Relaxed structures from a DFT study of these cases:
- W on Zn's site with added H near the interface of amorphous Al2O3 on amorphous InGaZn4O7
- W on Zn's site near the interface of amorphous Al2O3 on amorphous InGaZn4O7

They can include metastable forms and reference structures, such as a clean host or a free molecule. Learned potentials proposed many of the starting structures, and made any amorphous part.

A periodic cell (Al52Ga11In11O155WZn43, charge +3, net moment 1 μB), relaxed in HSE06:
273
Lattice="11 0 0 0 11 0 0 0 25.5228" pbc="T T T"
Al 3.584 1.306 0
Zn 3.61 4.303 0.036
Zn 0.541 1.357 0.103
Zn 2.416 6.799 0.113
O 8.4 7.708 0.125
O 5.565 3.917 0.156
Al 10.653 4.605 0.336
Zn 5.064 8.615 0.34
Ga 6.608 0.5 0.466
In 7.456 5.756 0.608
O 6.936 9.723 0.569
O 3.157 8.745 0.686
Zn 8.612 2.289 1.376
O 3.014 5.553 1.394
O 5.987 7.17 1.392
O 3.965 1.856 1.652
O 10.431 1.54 1.766
O 6.841 1.363 2.08
O 7.756 3.97 2.054
O 10.824 4.431 2.125
In 7.683 8.432 2.078
In 5.716 3.181 2.271
Zn 4.486 6.435 2.353
Zn 1.392 5.548 2.511
Zn 2.477 8.895 2.494
O 8.642 6.582 2.595
Zn 10.682 10.835 2.603
O 1.104 7.475 2.825
O 9.524 9.321 2.887
O 1.71 10.649 2.934
Ga 3.092 0.951 2.995
Zn 0.323 2.721 3.167
O 4.922 4.84 3.346
Zn 10.264 7.499 3.327
In 8.925 4.763 3.643
O 3.871 7.858 3.564
O 6.956 9.542 3.67
Zn 6.357 0.58 3.787
O 2.178 2.348 3.841
O 4.415 10.949 3.824
O 5.433 2.464 4.445
Zn 5.267 8.907 4.396
O 1.948 5.287 4.46
Ga 8.714 10.01 4.545
Zn 2.322 7.199 4.551
O 10.345 0.18 4.674
O 10.188 3.32 4.738
In 3.483 3.791 4.679
Zn 5.788 5.773 4.876
Zn 1.128 10.515 4.86
O 10.028 6.317 5.049
O 7.766 0.478 5.206
O 7.605 5.01 5.314
O 1.563 8.699 5.506
Zn 4.364 0.601 5.633
O 6.459 7.45 5.565
O 9.097 8.665 5.749
Zn 9.493 1.632 5.828
In 0.398 4.762 5.815
Ga 8.249 6.867 5.904
O 4.677 4.685 6.098
O 2.443 0.169 6.214
In 6.42 3.245 6.218
O 4.456 9.523 6.184
In 10.847 8.007 6.626
O 1.88 3.526 6.757
Zn 1.535 1.637 7.04
Zn 7.114 0.313 7.07
O 5.346 1.372 7.053
O 8.05 2.159 7.199
W 2.833 9.378 7.17
O 3.155 7.637 7.258
Zn 5.839 8.321 7.254
O 0.536 6.2 7.449
O 10.73 1.418 7.63
O 8.751 6.966 7.748
O 1.016 9.413 7.832
Zn 4.714 5.242 7.953
O 6.93 9.71 8.091
O 6.278 4.094 8.188
Zn 2.122 6.575 8.516
O 5.666 6.848 8.5
Zn 4.292 1.236 8.641
Ga 2.063 3.702 8.632
Zn 9.872 2.836 8.669
O 3.501 10.146 8.662
Zn 7.366 5.691 8.818
Zn 0.196 10.923 8.842
Zn 7.102 2.553 8.946
O 2.581 1.985 9.045
Zn 10.216 5.751 8.977
O 3.191 5.037 9.159
In 8.327 8.628 9.174
O 8.807 4.427 9.328
O 0.451 4.026 9.434
O 9.61 10.166 9.724
O 5.745 1.437 9.973
O 8.653 2.063 10.145
O 2.414 7.575 10.07
O 10.479 7.127 10.312
O 7.576 7.142 10.389
Zn 5.575 7.282 10.388
O 1.25 10.965 10.504
Ga 8.654 0.383 10.835
In 2.784 9.498 10.771
Zn 5.582 10.524 10.77
Ga 8.476 3.704 11.179
Zn 3.47 5.197 11.245
Ga 1.048 7.214 11.229
O 4.745 8.816 11.21
In 2.24 1.679 11.313
O 6.651 3.947 11.332
O 7.341 10.235 11.292
Ga 5.436 2.573 11.403
Zn 0.411 4.389 11.413
O 3.753 3.265 11.524
O 3.846 0.212 11.598
Zn 10.782 9.945 11.578
Zn 8.97 6.97 11.747
O 9.615 4.976 11.879
O 4.992 6.164 11.95
O 0.582 2.633 12.136
O 1.706 5.723 12.145
O 1.214 8.782 12.161
O 9.707 0.364 12.315
O 9.456 8.625 12.71
Zn 6.484 5.3 12.819
O 8.412 2.639 12.907
Zn 4.769 7.827 13.01
O 5.604 1.659 13.139
Zn 7.878 9.665 13.101
Ga 10.125 1.969 13.189
Al 4.152 0.508 13.322
O 2.881 1.623 13.553
O 7.995 6.26 13.626
Zn 4.198 3.222 13.947
Zn 9.684 5.334 13.851
O 3.05 7.528 13.917
Zn 10.995 8.531 13.855
Al 2.053 6.058 14.108
O 6.352 8.398 14.082
Ga 7.089 2.42 14.165
Zn 1.437 2.742 14.22
O 2.657 4.385 14.266
O 0.281 6.631 14.338
O 4.213 10.045 14.321
O 6.151 4.05 14.372
O 0.12 1.271 14.508
O 10.465 3.738 14.45
O 7.193 10.713 14.6
Al 2.856 8.947 14.95
O 1.238 9.658 14.864
Al 7.58 7.389 14.959
Al 5.788 9.794 15.264
Al 0.331 10.997 15.607
O 7.783 1.904 15.793
O 9.063 7.825 15.816
O 4.215 2.859 15.906
Al 8.112 0.192 16.009
Al 6.035 4.89 16.004
O 9.678 10.399 15.967
O 4.38 5.456 16.058
O 1.942 6.005 16.071
Al 10.703 3.738 16.168
Al 2.987 4.246 16.167
O 6.737 6.489 16.17
Al 0.294 6.662 16.163
O 1.42 3.204 16.3
O 5.288 0.121 16.562
O 3.215 8.457 16.575
O 10.171 5.41 16.68
O 6.455 8.945 16.687
O 7.441 4.217 16.949
Al 9.729 8.94 16.975
O 0.851 0.507 17.122
Al 4.736 1.717 17.097
O 0.347 8.189 17.083
O 9.781 2.871 17.311
Al 3.463 6.345 17.392
Al 7.903 2.545 17.542
Al 1.556 1.964 17.605
Al 8.626 5.347 17.622
O 7.706 0.078 17.747
Al 6.391 7.47 17.77
Al 1.967 8.636 17.818
O 3.224 1.502 17.999
O 3.071 4.593 17.954
Al 6.078 10.249 17.978
O 6.059 2.429 18.109
O 4.99 6.538 18.391
O 7.755 6.588 18.534
O 2.397 7.142 18.589
O 9.443 9.433 18.66
O 2.23 9.998 18.858
O 1.025 2.913 18.983
O 5.923 8.81 19.041
O 8.69 1.925 19.149
Al 8.91 0.155 19.245
Al 10.132 3.057 19.166
O 9.148 4.584 19.174
O 5.095 0.155 19.311
Al 3.325 0.309 19.279
Al 2.463 4.136 19.52
Al 5.681 3.093 19.689
O 6.402 4.684 20.039
Al 5.136 5.918 20.035
O 3.901 3.074 20.142
O 1.092 5.279 20.052
O 0.694 8.398 20.139
Al 9.97 8.509 20.052
O 10.643 0.26 20.246
Al 8.106 5.639 20.166
Al 1.983 6.936 20.297
Al 1.152 10.138 20.394
O 9.259 7.022 20.465
Al 5 8.629 20.537
O 3.528 5.554 20.622
O 7.732 10.762 20.553
O 2.413 0.414 20.788
Al 6.094 0.331 20.852
O 3.275 8.312 20.94
O 10.473 3.029 21.003
O 5.907 2.062 21.118
O 5.806 7.138 21.151
Al 0.51 4.384 21.421
O 5.256 9.974 21.63
Al 10.722 1.411 21.675
O 9.522 9.189 21.659
Al 4.288 2.595 21.844
O 8.323 5.564 22.03
O 2.111 3.797 22.062
O 1.782 6.625 22.109
Al 8.97 7.304 22.182
Al 8.355 10.458 22.221
O 0.915 10.088 22.335
O 9.217 1.08 22.529
Al 3.242 5.324 22.48
Al 2.322 0.315 22.564
Al 2.929 8.064 22.692
O 3.942 1.13 22.769
O 4.67 4.055 22.821
O 7.564 7.972 22.944
O 6.799 0.314 22.971
O 1.044 1.606 22.954
O 10.743 4.87 22.965
Al 5.924 7.208 23.027
O 4.159 6.825 23.142
Al 8.925 4.59 23.326
O 10.362 7.503 23.329
Al 10.565 9.359 23.297
O 7.546 3.372 23.384
Al 5.022 10.553 23.351
Al 7.877 1.646 23.521
O 3.213 9.832 23.455
Al 0.782 6.351 23.62
Al 1.618 3.266 23.757
O 8.903 9.919 23.899
Al 6.029 4.211 23.951
O 2.264 5.122 24.111
O 5.703 8.859 24.063
O 6.491 5.878 24.151
O 1.87 7.866 24.154
Al 7.591 8.891 24.51
O 2.976 2.71 24.752
O 0.241 9.534 25.039
Al 2.062 9.54 24.952
O 5.013 0.384 25.059
O 0.364 3.203 25.073
O 9.053 4.782 25.109
O 7.981 1.467 25.248
O 2.144 0.279 25.498
O 0.352 6.203 25.496
Zn 10.297 7.858 25.49

A periodic cell (Al52Ga11HIn11O155WZn43, charge +3), relaxed in r2SCAN:
274
Lattice="11 0 0 0 11 0 0 0 25.5228" pbc="T T T"
Al 3.596 1.345 0.022
Zn 10.286 7.877 0.006
Zn 0.539 1.354 0.061
O 8.389 7.692 0.105
O 5.562 3.979 0.167
Zn 5.024 8.606 0.329
Al 10.641 4.583 0.367
Ga 6.618 0.5 0.474
Zn 2.103 7.008 0.501
In 7.443 5.742 0.609
O 6.942 9.727 0.558
O 3.171 8.842 0.804
Zn 8.615 2.303 1.387
O 2.957 5.562 1.42
O 5.96 7.169 1.389
O 3.974 1.838 1.696
O 10.432 1.545 1.755
O 6.847 1.355 2.092
O 7.79 3.965 2.102
In 7.66 8.423 2.056
In 5.731 3.193 2.226
O 10.825 4.415 2.17
Zn 4.442 6.442 2.306
O 1.049 7.482 2.395
Zn 10.671 10.802 2.485
Zn 1.387 5.539 2.636
O 8.65 6.599 2.567
Zn 2.447 8.858 2.651
O 9.51 9.341 2.809
O 1.665 10.642 2.932
Ga 3.064 0.913 2.999
Zn 0.314 2.673 3.161
Zn 10.312 7.52 3.22
O 4.915 4.85 3.297
In 9.014 4.819 3.648
O 3.848 7.812 3.627
O 6.899 9.541 3.635
Zn 6.294 0.606 3.797
O 2.151 2.314 3.854
O 4.366 10.933 3.899
O 5.467 2.499 4.383
Zn 5.24 8.915 4.418
O 2.064 5.254 4.475
Ga 8.651 10.017 4.471
In 3.543 3.7 4.635
O 10.257 0.172 4.664
O 10.208 3.269 4.763
Zn 5.737 5.78 4.791
Zn 0.999 10.485 4.824
O 10.351 6.211 4.853
Zn 2.635 7.043 4.914
O 7.716 0.474 5.171
O 7.627 5.178 5.261
O 1.427 8.608 5.292
O 9.023 8.463 5.424
O 6.216 7.477 5.597
Zn 4.329 0.488 5.735
Zn 9.503 1.612 5.848
In 0.492 4.649 5.792
Ga 7.977 6.965 5.916
O 4.682 4.679 6.064
O 2.34 0.058 6.189
In 6.412 3.251 6.192
O 4.374 9.49 6.266
In 10.723 7.765 6.429
O 1.941 3.427 6.754
O 2.969 7.419 6.921
O 5.352 1.432 6.986
W 2.595 9.234 7.011
Zn 7.137 0.363 7.065
O 8.059 2.183 7.138
Zn 1.615 1.538 7.174
Zn 5.744 8.467 7.34
O 0.524 6.053 7.442
O 8.77 6.983 7.641
O 0.711 9.269 7.624
O 10.762 1.376 7.652
O 7.201 9.643 7.846
Zn 4.778 5.332 7.887
O 6.393 4.248 8.092
Zn 2.138 6.544 8.472
O 5.62 6.957 8.506
Ga 2.217 3.649 8.622
O 3.032 9.7 8.629
Zn 4.545 1.164 8.745
Zn 10.093 2.771 8.822
Zn 7.43 5.748 8.834
Zn 0.171 10.789 8.806
Zn 7.308 2.753 8.913
O 2.74 1.906 8.973
Zn 10.296 5.683 8.986
H 5.028 10.544 8.957
O 3.277 5.042 9.097
In 8.443 8.606 9.149
O 8.882 4.402 9.296
O 0.602 3.964 9.471
O 9.585 10.204 9.783
O 5.981 1.743 9.959
O 2.404 7.46 10.075
O 8.804 2.1 10.197
O 10.419 7.176 10.21
O 7.584 7.136 10.343
Zn 5.569 7.284 10.41
Zn 5.538 10.472 10.517
O 1.235 10.953 10.469
In 2.777 9.445 10.814
Ga 8.58 0.421 10.866
Ga 8.531 3.737 11.218
Zn 3.449 5.277 11.206
Ga 0.972 7.201 11.186
In 2.279 1.67 11.267
O 6.73 4.112 11.335
O 4.724 8.785 11.263
O 7.234 10.302 11.293
Ga 5.49 2.742 11.378
O 3.881 0.224 11.526
O 3.752 3.333 11.468
Zn 0.482 4.356 11.464
Zn 10.768 10.015 11.597
Zn 8.947 6.978 11.748
O 9.689 5.03 11.855
O 4.984 6.169 11.971
O 0.578 2.584 12.11
O 1.684 5.748 12.148
O 1.156 8.768 12.122
O 9.624 0.351 12.378
O 9.41 8.636 12.683
O 8.424 2.693 12.911
Zn 6.493 5.362 12.856
Zn 4.775 7.837 13.036
O 5.614 1.75 13.105
Zn 7.827 9.695 13.072
Al 4.208 0.533 13.245
Ga 10.12 1.972 13.195
O 2.906 1.63 13.489
O 8.03 6.29 13.623
Zn 9.711 5.359 13.848
Zn 10.941 8.545 13.842
Zn 4.21 3.248 13.92
O 3.04 7.557 13.904
Al 2.053 6.081 14.101
O 6.36 8.412 14.085
Ga 7.089 2.453 14.162
Zn 1.47 2.728 14.205
O 2.658 4.398 14.249
O 0.281 6.656 14.335
O 4.221 10.081 14.28
O 10.485 3.754 14.427
O 6.166 4.09 14.381
O 0.137 1.291 14.507
O 7.168 10.748 14.585
O 1.214 9.671 14.81
Al 2.85 8.996 14.916
Al 7.603 7.419 14.96
Al 5.773 9.816 15.264
Al 0.328 0 15.594
O 7.795 1.929 15.781
O 9.098 7.837 15.811
O 4.202 2.859 15.876
Al 8.106 0.211 15.994
Al 6.051 4.917 16.014
O 9.672 10.415 15.955
O 4.386 5.462 16.061
O 1.952 6.025 16.069
Al 10.708 3.743 16.154
Al 2.987 4.251 16.156
O 6.752 6.516 16.166
Al 0.3 6.688 16.164
O 1.425 3.204 16.289
O 3.227 8.545 16.546
O 5.281 0.134 16.561
O 10.186 5.419 16.675
O 6.483 8.973 16.684
O 7.457 4.238 16.958
Al 9.743 8.963 16.98
O 0.865 0.493 17.113
Al 4.73 1.734 17.083
O 0.368 8.22 17.084
O 9.793 2.866 17.304
Al 3.473 6.328 17.414
Al 7.907 2.554 17.54
Al 1.553 1.964 17.601
Al 8.643 5.372 17.626
O 7.709 0.115 17.743
Al 6.4 7.493 17.772
Al 1.999 8.677 17.807
O 3.225 1.521 17.997
O 3.065 4.593 17.956
Al 6.079 10.273 17.98
O 6.057 2.449 18.094
O 5.012 6.529 18.386
O 7.772 6.617 18.537
O 2.431 7.18 18.59
O 9.444 9.452 18.664
O 2.253 10.021 18.877
O 1.027 2.92 18.982
O 5.902 8.828 19.036
O 8.686 1.95 19.164
Al 10.139 3.072 19.169
O 9.168 4.604 19.173
O 5.109 0.186 19.318
Al 8.916 0.176 19.25
Al 3.336 0.345 19.296
Al 2.465 4.143 19.536
Al 5.698 3.098 19.69
O 6.421 4.691 20.044
Al 5.151 5.923 20.039
O 3.913 3.075 20.137
O 1.095 5.308 20.058
O 0.703 8.414 20.142
Al 9.978 8.524 20.057
Al 8.122 5.653 20.176
O 10.656 0.278 20.253
Al 1.988 6.971 20.309
Al 1.17 10.151 20.409
O 9.282 7.029 20.476
Al 4.989 8.643 20.547
O 3.534 5.565 20.619
O 7.741 10.768 20.559
O 2.422 0.442 20.81
Al 6.105 0.341 20.861
O 10.474 3.047 21.008
O 3.271 8.33 20.977
O 5.921 2.072 21.13
O 5.819 7.154 21.141
Al 0.506 4.408 21.428
O 5.256 9.99 21.638
Al 10.727 1.431 21.686
O 9.543 9.202 21.669
Al 4.288 2.6 21.846
O 2.115 3.79 22.034
O 8.334 5.574 22.043
O 1.787 6.656 22.138
Al 8.998 7.313 22.199
Al 8.366 10.457 22.232
O 0.934 10.089 22.354
O 9.222 1.089 22.537
Al 3.245 5.332 22.48
Al 2.329 0.322 22.59
O 3.95 1.14 22.787
O 4.671 4.065 22.815
Al 2.936 8.059 22.752
O 7.573 8 22.927
O 6.807 0.312 22.991
O 1.045 1.613 22.984
O 10.746 4.874 22.98
Al 5.935 7.215 23.019
O 4.179 6.815 23.135
Al 8.933 4.587 23.337
Al 10.582 9.367 23.32
O 7.538 3.376 23.379
O 10.391 7.518 23.353
Al 5.027 10.565 23.366
Al 7.88 1.654 23.53
O 3.22 9.836 23.494
Al 0.824 6.351 23.675
Al 1.633 3.285 23.764
Al 6.028 4.225 23.943
O 8.919 9.928 23.918
O 2.243 5.097 24.086
O 6.514 5.888 24.135
O 5.7 8.859 24.069
O 1.92 7.842 24.267
Al 7.593 8.898 24.507
O 3.008 2.754 24.772
Al 2.09 9.559 25.009
O 5.02 0.41 25.071
O 0.373 3.202 25.091
O 9.037 4.733 25.135
O 0.256 9.551 25.076
O 7.993 1.48 25.262
O 2.154 0.314 25.509
Zn 3.564 4.436 25.507
O 0.293 6.178 25.489

A periodic cell (Al52Ga11HIn11O155WZn43, charge +4, net moment 1 μB), relaxed in r2SCAN:
274
Lattice="11 0 0 0 11 0 0 0 25.5228" pbc="T T T"
O 2.144 0.294 0.026
Al 3.583 1.326 0.034
O 0.343 6.217 0.009
Zn 10.289 7.878 0.012
Zn 0.54 1.369 0.093
Zn 3.603 4.329 0.064
Zn 2.446 6.799 0.096
O 8.387 7.698 0.136
O 5.571 3.96 0.175
Zn 5.051 8.639 0.343
Al 10.631 4.619 0.357
Ga 6.613 0.509 0.483
In 7.411 5.752 0.599
O 6.926 9.73 0.574
O 3.153 8.755 0.717
Zn 8.614 2.307 1.379
O 2.981 5.572 1.424
O 5.955 7.179 1.403
O 3.957 1.877 1.692
O 10.435 1.575 1.774
O 6.854 1.368 2.102
O 7.763 3.982 2.064
In 7.661 8.436 2.083
O 10.787 4.444 2.161
In 5.72 3.192 2.276
Zn 4.451 6.47 2.367
Zn 1.336 5.604 2.5
Zn 2.444 8.902 2.507
Zn 10.679 10.845 2.547
O 8.626 6.63 2.684
O 9.499 9.38 2.832
O 1.051 7.513 2.884
Ga 3.075 0.953 3.022
O 1.683 10.655 2.958
Zn 0.325 2.718 3.179
O 4.903 4.863 3.336
Zn 10.218 7.578 3.438
In 8.958 4.767 3.639
O 3.829 7.875 3.598
O 6.918 9.575 3.663
Zn 6.314 0.606 3.806
O 2.154 2.344 3.877
O 4.384 10.949 3.858
O 5.446 2.484 4.418
O 1.936 5.289 4.446
Zn 5.242 8.928 4.397
Ga 8.681 10.052 4.496
Zn 2.281 7.199 4.568
O 10.31 0.215 4.664
In 3.48 3.793 4.668
O 10.208 3.299 4.767
Zn 5.785 5.771 4.838
Zn 1.069 10.533 4.869
O 10.02 6.227 5.072
O 7.735 0.49 5.227
O 7.596 4.978 5.308
O 6.486 7.423 5.522
O 9.136 8.597 5.54
O 1.44 8.682 5.535
Zn 4.378 0.498 5.702
Zn 9.497 1.636 5.838
In 0.408 4.763 5.819
Ga 8.26 6.838 5.854
O 4.678 4.691 6.088
O 2.425 0.127 6.218
In 6.427 3.254 6.201
O 4.582 9.505 6.229
O 1.882 3.525 6.745
In 10.711 8.027 6.796
O 5.352 1.417 7.039
Zn 1.578 1.625 7.034
W 2.753 9.236 7.008
Zn 7.112 0.334 7.089
O 3.177 7.508 7.088
O 8.074 2.168 7.205
Zn 5.902 8.301 7.186
O 0.537 6.173 7.466
O 10.758 1.434 7.612
O 8.795 7.097 7.713
Zn 4.73 5.272 7.926
O 1.028 9.354 7.93
O 6.846 9.755 8.143
O 6.293 4.121 8.183
Zn 2.141 6.589 8.48
O 5.699 6.872 8.479
H 4.684 9.934 8.51
Ga 2.077 3.718 8.619
O 3.738 10.16 8.634
Zn 4.337 1.364 8.651
Zn 9.907 2.837 8.666
Zn 7.387 5.712 8.824
Zn 0.24 10.942 8.818
Zn 7.141 2.594 8.941
O 2.592 1.994 9.012
Zn 10.257 5.746 9.015
O 3.212 5.052 9.133
O 8.833 4.45 9.281
In 8.255 8.717 9.297
O 0.467 4.017 9.434
O 9.645 10.218 9.688
O 5.798 1.467 9.975
O 2.49 7.57 10.033
O 8.69 2.095 10.135
O 10.509 7.166 10.285
O 7.59 7.106 10.394
Zn 5.576 7.27 10.375
O 1.298 10.984 10.47
In 2.844 9.514 10.723
Ga 8.699 0.415 10.823
Zn 5.635 10.578 10.846
Ga 8.501 3.727 11.176
Zn 3.482 5.226 11.216
Ga 1.091 7.243 11.188
O 4.808 8.834 11.196
O 7.418 10.172 11.208
In 2.26 1.701 11.312
O 6.675 4.004 11.294
Ga 5.465 2.624 11.393
Zn 0.453 4.404 11.42
O 3.769 3.295 11.479
O 3.887 0.231 11.582
Zn 10.84 9.994 11.579
Zn 9.01 6.973 11.746
O 9.65 4.999 11.852
O 5.001 6.177 11.939
O 0.578 2.643 12.115
O 1.731 5.746 12.113
O 1.265 8.808 12.123
O 9.717 0.373 12.326
O 9.493 8.644 12.668
Zn 6.505 5.335 12.806
O 8.409 2.652 12.872
Zn 4.799 7.844 13.004
O 5.625 1.681 13.112
Zn 7.931 9.686 13.096
Ga 10.13 2.005 13.2
Al 4.172 0.529 13.316
O 2.896 1.647 13.519
O 8.024 6.278 13.601
Zn 9.704 5.347 13.84
Zn 0.024 8.544 13.821
Zn 4.218 3.265 13.927
O 3.076 7.538 13.894
Al 2.069 6.074 14.093
O 6.386 8.42 14.057
Ga 7.098 2.442 14.152
Zn 1.458 2.74 14.225
O 2.654 4.392 14.238
O 6.158 4.077 14.348
O 0.288 6.64 14.301
O 4.235 10.058 14.301
O 10.445 3.728 14.43
O 0.149 1.27 14.484
O 7.211 10.745 14.561
O 1.258 9.661 14.833
Al 7.605 7.403 14.945
Al 2.881 8.957 14.934
Al 5.812 9.815 15.247
Al 0.341 10.991 15.588
O 7.799 1.931 15.771
O 9.102 7.818 15.796
O 4.207 2.864 15.873
O 9.683 10.401 15.937
Al 8.13 0.218 15.986
Al 6.044 4.913 15.995
O 4.381 5.466 16.036
O 1.941 6.024 16.047
O 6.738 6.516 16.147
Al 0.286 6.684 16.139
Al 10.694 3.737 16.157
Al 2.984 4.258 16.155
O 1.417 3.21 16.283
O 5.301 0.14 16.539
O 3.236 8.467 16.563
O 10.178 5.412 16.657
O 6.505 8.978 16.671
O 7.45 4.234 16.939
Al 9.737 8.951 16.969
O 0.854 0.498 17.109
Al 4.733 1.734 17.078
O 0.362 8.212 17.069
O 9.784 2.858 17.306
Al 3.47 6.365 17.38
Al 7.9 2.549 17.542
Al 1.549 1.965 17.594
Al 8.636 5.367 17.614
O 7.718 0.132 17.731
Al 6.399 7.494 17.759
Al 1.982 8.659 17.81
O 3.068 4.608 17.939
O 3.223 1.519 17.983
Al 6.091 10.279 17.969
O 6.053 2.451 18.092
O 5.002 6.545 18.374
O 7.767 6.615 18.52
O 2.406 7.16 18.584
O 9.436 9.453 18.652
O 2.244 10.018 18.858
O 1.024 2.921 18.973
O 5.91 8.834 19.023
Al 8.915 0.182 19.249
O 8.68 1.956 19.172
Al 10.134 3.073 19.171
O 9.161 4.605 19.164
O 5.104 0.186 19.302
Al 3.33 0.34 19.281
Al 2.456 4.147 19.506
Al 5.682 3.11 19.682
O 6.407 4.703 20.033
O 1.087 5.293 20.049
Al 5.135 5.936 20.027
Al 9.963 8.527 20.05
O 3.894 3.086 20.135
O 0.69 8.414 20.133
O 10.646 0.279 20.248
Al 8.111 5.652 20.163
Al 1.974 6.955 20.294
Al 1.159 10.152 20.394
O 9.261 7.034 20.467
Al 4.987 8.655 20.529
O 3.525 5.574 20.62
O 7.731 10.773 20.551
O 2.414 0.439 20.795
Al 6.095 0.352 20.85
O 3.26 8.339 20.944
O 10.477 3.049 21.011
O 5.908 2.083 21.119
O 5.797 7.164 21.143
Al 0.508 4.409 21.432
O 5.244 9.998 21.629
Al 10.718 1.43 21.686
O 9.524 9.203 21.665
Al 4.283 2.611 21.842
O 8.319 5.575 22.034
O 2.106 3.816 22.081
O 1.767 6.643 22.118
Al 8.968 7.319 22.187
Al 8.348 10.465 22.227
O 0.919 10.092 22.347
O 9.212 1.092 22.534
Al 3.239 5.346 22.482
Al 2.323 0.33 22.574
Al 2.911 8.092 22.699
O 3.941 1.152 22.782
O 4.66 4.074 22.82
O 7.557 7.993 22.941
O 6.793 0.327 22.983
O 1.039 1.617 22.985
O 10.74 4.886 22.985
Al 5.911 7.234 23.02
O 4.145 6.852 23.147
Al 8.92 4.599 23.331
Al 10.56 9.375 23.315
O 7.534 3.384 23.389
O 10.35 7.52 23.354
Al 5.021 10.577 23.359
Al 7.873 1.659 23.53
O 3.208 9.855 23.48
Al 0.768 6.373 23.639
Al 1.62 3.284 23.778
Al 6.018 4.228 23.943
O 8.898 9.933 23.914
O 2.265 5.146 24.132
O 6.474 5.899 24.14
O 5.694 8.877 24.069
O 1.86 7.886 24.176
Al 7.587 8.898 24.517
O 2.984 2.733 24.778
Al 2.058 9.558 24.981
O 5.011 0.406 25.081
O 0.365 3.223 25.101
O 9.035 4.787 25.122
O 0.232 9.557 25.073
O 7.988 1.48 25.262
